Computed values

Formula & Symmetry & Case & Method & Remark & Result \\
\hline
Al(CH3CH(CH2)CH3)2(EtCp) adsorbed on Al-terminated NiAl(100) & - & - & rev-vdW-DF2 & a bond is so stretched that an adsorbate may be little more than its pieces; an adsorbate's ring lies on the surface, and has nearly left its metal; some starts fell apart, so it may be short-lived & change in zero-point energy upon adsorption -0.14 eV; ΔΦ (after minus before adsorption) at one adsorbate per 1.49 nm² -0.21 eV; top harmonic vibrational frequency of the adsorbed species 3006 cm^-1 \\
m-HfO$_2$ & - & N$_\text{O}$–Zr$_\text{Hf}$ center, charge 0, spin 1/2, on the O site with 3 Hf at a mean 2.08 Å, about C1 symmetry, nucleus: Zr with 6 O at 2.04 to 2.25 Å and 1 N at 2.19 Å, part of the defect, 2.19 Å from the atom with the most spin & PBEsol on HSE06 geometries & this charge is never the stable one; the isotropic part lacks core polarization & ⁹¹Zr dipolar hyperfine term T (A∥ = a$_{iso}$ + 2T) 0.41 MHz \\
ethanethiol adsorbed on clean Cu(110) & - & coverage 0.93 per nm², intact & rev-vdW-DF2 & - & shortest bond from adsorbate S to surface Cu 2.27 Å \\
inward diffusion of H at the Mo(111) surface & - & the most weakly bound atom of an adsorbed layer of 15.5 H atoms/nm² (8 per cell), with the others left on the surface, from its most stable site up to 2.15 Å deep to that 2.15 to 4.3 Å deep & BEEF-vdW on rescaled rev-vdW-DF2 geometries & not checked against measurements; the saddle leads to a state with another adatom moved & ZPE-uncorrected overall barrier 0.30 eV \\
amorphous ternary oxide containing gallium and zinc in a mole ratio of 2 to 1 & - & Ga atom (neighbours O at 1.83, 1.83, 1.85 and 1.89 Å; nearest metal Ga at 2.85 Å; 3.35 Å from the defect) at interstitial H (charge +1; as a hydroxyl; nearest metals Zn at 2.4 Å, Ga at 2.5 Å, Ga at 2.8 Å, Ga at 2.8 Å and Ga at 2.9 Å) & LAK on r2SCAN geometries & such values missed their lab check; a learned potential made the glass; includes a lasting rearrangement of the glass & NQCC C_Q for Ga-71 16.4 MHz; asymmetry parameter of the nuclear quadrupole interaction 0.82 \\
C on N's site beside a vacancy of N in free-standing monolayer h-BN & - & - & dielectric-dependent range-separated hybrid r2SCAN & such values missed their lab check & (0/+) CTL above the VBM 1.79 eV; ε(+1/0) − E$_{vac}$ -6.05 eV; (-/0) CTL above the VBM 6.04 eV; ε(0/-1) − E$_{vac}$ -1.80 eV \\
homogeneous gas-phase protolytic reaction between Hf(CH$_3$O)$_3$F and CH$_3$OH producing Hf(CH$_3$O)$_4$ and HF & - & - & transition-state theory with Eckart tunneling on ωB97M-V//ωB97X-D3(BJ) & this method missed its lab check on rates; in ωB97M-V at 300 °C it's limited by the products' separation, so only an upper bound & log10 of the fraction of collisions leading to reaction at 100 °C (high-pressure limit) -8.0; log10 of the fraction of collisions leading to reaction at 200 °C (high-pressure limit) -6.7; log10 of the fraction of collisions leading to reaction at 300 °C (high-pressure limit) -6.0; log10 of the fraction of collisions leading to reaction at 400 °C (high-pressure limit) -5.6 \\
Pca2₁ ZrO$_2$ with Sr on 3.12% and Mo on 3.12% of the cation sites & - & stress-free, one quasi-random Zr30SrMoO64 cell, uniform polarization reversal with the polar and spacer layers swapping roles & HSE06 on r2SCAN+rVV10 geometries & - & calculated energy gap (at the transition state) 3.42 eV \\
a free-standing (111) film of 5 cation layers cut from cubic (fluorite, Fm-3m) CeO2 & - & with 1 × (3 O replaced by 2 N) on each face per 51 Å² cell & r2SCAN+rVV10 & the same calculation in HSE06 missed its lab check; the k-mesh can miss a band edge & IE from the bulk valence band edge (two-face mean) 5.72 eV \\
OH-covered a-InGaZnO$_4$ with 6.9 OH sites per nm² & - & reaction O-H* + Si2H6 → O-SiH3* + SiH4 (first ligand exchange), 1.16 nm² cell & r2SCAN+rVV10 & not checked against measurements; one patch of a glass that a learned potential made & reactant adsorption energy (negative if bound) -0.55 eV; reaction energy from separated reactants to separated products -1.10 eV; ΔE$_{rxn}$ (separated reactants → separated products, best site found) -1.19 eV; reaction energy ΔE$_r$ before product desorption, referenced to the separated reactants -1.48 eV; E$_{des}$ of the gas-phase product 0.38 eV \\
In$_2$O$_3$ in the amorphous phase & - & O atom (bonded to 3 In; 2.98 Å from the defect) at an O vacancy (charge +2; the missing O was bonded to 3 In; nearest metals In at 2.1 Å, In at 2.2 Å, In at 2.5 Å, In at 3.4 Å and In at 3.8 Å) & DFT-r2SCAN & not checked against measurements; a learned potential made the glass; without the cell's charged background, about 0.2 eV higher per unit of positive charge; with the core hole its sign may differ & O 1s BE shift (initial state only) vs. mean O BE of the defect-free film 0.00 eV; initial-state ΔBE(O 1s) vs. the same atom without the defect 0.38 eV \\
zinc-blende AlP & F-43m & Gd on Al's site & DFT-HSE06 & a charge may not be stable & highest stable charge state 2 e \\
non-crystalline In–Ga–Zn oxide with [In]:[Ga]:[Zn] = 3:1:2 & - & nearest metal to an H on metal at an O vacancy holding two H (charge 0) & HSE06 ΔSCF on r2SCAN geometries & not checked against measurements; a learned potential made the glass; some sites include a lasting rearrangement of the glass & Zn 2p XPS binding-energy shift from the element's average in the defect-free film (mean over 5 Zn-occupied sites) 0.00 eV; Zn 2p BE shift vs. the defect-free film's Zn mean (lowest of 5 Zn sites) -0.35 eV; Zn 2p chemical shift with respect to the average Zn 2p binding energy in the defect-free film, highest of 5 sites where that atom is zinc 0.49 eV; site-to-site variation (1σ) in the Zn 2p core-level shift across the 5 sites where the atom in question is Zn 0.30 eV \\
Ni/Si-terminated NiSi(010) with one Ni atom 3.3 Å below the surface replaced by Sb & - & axes b < a < c & rev-vdW-DF2 & this method missed its lab check on pure metals; metastable, as a structure with a displaced host atom lies over 1 eV lower & energy to replace one nickel atom with antimony, referred to gaseous SbH$_3$ less 3/2 H$_2$ and to ferromagnetic solid nickel 2.89 eV; E$_{segr}$ from a like site at 5.0 Å depth to this site (negative if exothermic) -0.19 eV \\
reactant complex of the gas-phase ligand exchange SnCl2 + Si(CH3)3(N(CH3)2) → Sn(N(CH3)2)Cl + SiCl(CH3)3 & - & singlet & ωB97M-V//ωB97X-D3(BJ) & not checked against measurements & enthalpy relative to the separated reactants at 298 K -98.7 kJ/mol \\
bare monoclinic ZrO2(-111) & - & band of the symmetric C-H stretch of CH3 bonded to Si (3 modes per cell) at the reacting site after the step SiMe3(NMe2) → SiMe3* + NMe2*, 1.3 nm² cell & r2SCAN+rVV10 & the product may have lower forms & avg. bond length (stretching bonds) 1.095 Å; interatomic force constant along the bond axis, from the Cartesian Hessian 29.8 eV/Å² \\